First-principles data

Calculations on ordered Cd0.25Zn0.75O (R3m) (at 3 GPa) with PBEsol yield a cell volume per atom of 12.5 Å^3/atom.
Calculations on Li2LaInO4 (I-42m) with HSE06 yield a lowest optical phonon frequency at Γ (imaginary shown as negative) of 151.3 cm^-1.